Calculated properties

HSE06+D3(BJ) gives 1T-titanium ditelluride (+1.5% uniaxial strain along [1-100], other dimensions held) a DOS within ~0.2 eV of EF of 0.321 states/eV per atom, a mean Fermi speed of 5.184 10⁵ m/s, a strain energy Es of 1.891 meV per atom and a uniaxial tensile stress (negative in compression) of 1.636 GPa.